Computed values

| Compound | Space group | Case | Theory | Remark | Result |
|---|---|---|---|---|---|
| CuIrBa2O6 | I4/m | H(i)⁰, 30-site supercell | HSE12 | not the ground state | total magnetic moment per cell 11 μB; max. atomic spin moment ms 1.439 μB |
| wolframite-type magnesium molybdate | - | Ag(Mg), 1 out of 4 | SCAN+rVV10 | - | total magnetic moment per cell 1 μB; max. atomic spin moment ms 0.491 μB |
| TiYNO2 | I212121 | V(Ti)⁰, 40-site supercell | r²SCAN | - | total magnetic moment per cell 2 μB; max. atomic spin moment ms 0.351 μB |
| Al6C3N2 | R-3m | Ti(Al) (next to 1 N), 1 out of 24 | r²SCAN | doubtful: the moment doesn't fit the electron count, so bands are partly filled on this k-mesh | total magnetic moment per cell 1.25 μB; max. atomic spin moment ms 0.608 μB |
| chalcopyrite ZnSnAs2 | I-42d | Ta substituting for Zn, 10% Ta | HSE12s | - | total magnetic moment per cell 1 μB; max. atomic spin moment ms 0.587 μB |
| bismuth indate | Pnma | Ge(Bi), 1 out of 8 | r²SCAN | - | total magnetic moment per cell 1 μB; max. atomic spin moment ms 0.166 μB |
| GaAl7P8 | P3m1 | neutral Al-on-P antisite (site 3 of 8), 48-atom cell | r2SCAN+D3(BJ)-ATM | - | total magnetic moment per cell 2 μB; max. atomic spin moment ms 0.324 μB |
| actinium oxychloride | P4/nmm | V(Cl)⁰, 24-site supercell | r2SCAN-L | - | total magnetic moment per cell 1 μB; max. atomic spin moment ms 0.026 μB |
| Zn5MgO6 | P2 | Cu(Zn) (site 1 of 3), 1 out of 10 | LAK | - | total magnetic moment per cell 1 μB; max. atomic spin moment ms 0.693 μB |
| Al4GaInSb6 | Pm | V(Ga)⁰, 48-site supercell | r²SCAN | doubtful | total magnetic moment per cell 0.251 μB; max. atomic spin moment ms 0.051 μB |
| Bi2Si3O9 | P63/m | Ti substituting for Bi, 1 in 4 | vdW-DF-cx | - | total magnetic moment per cell 1 μB; max. atomic spin moment ms 0.887 μB |
| 8H-SiC | P63mc | Pd substituting for Si (site 1 of 4), 12.5% Pd | r²SCAN | doubtful | total magnetic moment per cell 0.420 μB; max. atomic spin moment ms 0.123 μB |
| pyrite-type GeN2 | - | Au(Ge), 1 out of 8 | r²SCAN | - | total magnetic moment per cell 0.999 μB; max. atomic spin moment ms 0.366 μB |
| B3 magnesium selenide | - | Rh(Mg), 12.5% Rh-doped | MGGAC | - | total magnetic moment per cell 3.001 μB; max. atomic spin moment ms 2.111 μB |
| ZnIn2S4 | - | neutral S vacancy (next to 3 Zn) in a sheet, 28-atom cell | LDA | - | total magnetic moment per cell 0.000 μB; max. atomic spin moment ms 0.000 μB |
| TlGeF2Br | P-1 | V(Br)⁰, 30-site supercell | r2SCAN+rVV10 | - | total magnetic moment per cell 1 μB; max. atomic spin moment ms 0.116 μB |
| AlIn3O6 | R-3 | Zn(Al) (site 1 of 2), 1 out of 4 | LDA+U | - | total magnetic moment per cell 0.994 μB; max. atomic spin moment ms 0.075 μB |
| AlIn3Sc4N8 | Pmm2 | V(N)⁰ (site 3 of 6), 32-site supercell | r²SCAN | doubtful | total magnetic moment per cell 0.375 μB; max. atomic spin moment ms 0.052 μB |
| Co8MoTaTi2 | Pmm2 | Zr(Ti) (next to 12 Co, 2 Ta and 2 Ti), 1 out of 4 | LDA | doubtful | total magnetic moment per cell 0.000 μB |
| orthorhombic LaGaO3 | Pnma | C substituting for O (site 1 of 2), 1 in 24 | r²SCAN | - | total magnetic moment per cell 2 μB |
| NbTaLu2O8 | P2 | V(Lu)⁰ (site 2 of 2), 24-site supercell | PBEsol | - | total magnetic moment per cell 2.996 μB; max. atomic spin moment ms 0.484 μB |
| TlGaF6 | R-3 | Ge substituting for Tl, 1 in 4 | HSE06 | doubtful | total magnetic moment per cell 0.000 μB; max. atomic spin moment ms 0.000 μB |
| Ni4Pt3Co2Fe3 | Pm | V(Ni)⁰ (next to 3 Co, 4 Fe, 3 Ni and 2 Pt), 24-site supercell | HSE06 | doubtful: the cells may be in different spin or electronic states, so their differences needn't come from the stated change | total magnetic moment per cell 36.27 μB |
| Ge2Si | P-3m1 | V(Ge)⁰ (next to 3 Ge and 1 Si), 24-site supercell | DD-RSH-CAM | doubtful | total magnetic moment per cell 0.500 μB; max. atomic spin moment ms 0.104 μB |